DFT results

Compound & Space group & Theory & Mean Bader basin volume (Ba) [Å³] & Mean Bader basin volume (Al) [Å³] & Mean Bader basin volume (Ge) [Å³] \\
\hline
BaAl2Ge2 & #139 & r²SCAN & 26.2 & 15.4 & 29.7 \\